Simulation summary

According to r2SCAN+U+rVV10, Fe7Si3O10(OH)8 in P1, triclinic has a mean atomic volume of 10.2 Å³ per atom. At the r2SCAN+rVV10 level, TiCoZnSb2 in R3m, rhombohedral shows a mean atomic volume of 19.1 Å³ per atom. According to r2SCAN meta-GGA, Rh4AsTe3 in Pmm2, orthorhombic has a compression modulus of 140 GPa. According to DFT (PBEsol), HoVO4 in I41/a has a calculated density of 6.76 g/cc and a decomposition energy ΔE_d (compound minus competing phases) of 25 meV atom⁻¹. At the r2SCAN+rVV10 level, Ag2CoGe2Te5 in Pmma, orthorhombic shows an E_f of 0.06 eV/atom. At the r2SCAN meta-GGA level, MnScInAlO6 in P31m, trigonal shows a mean atomic volume of 10.9 Å³ per atom. At the r2SCAN meta-GGA level, Cd5Mn2Fe8Ga6S28 in I-42m, tetragonal (remark: the magnetic order is undecided) shows a maximum local moment m_max of 4.05 μ_B, a volume magnetization μ_0M of 0.11 T and a FM stabilisation energy against the most favourable competing order of -463 meV per magnetic atom. At the r2SCAN meta-GGA level, MgAu3Al5 in C2/c shows an E_f of -0.47 eV/atom.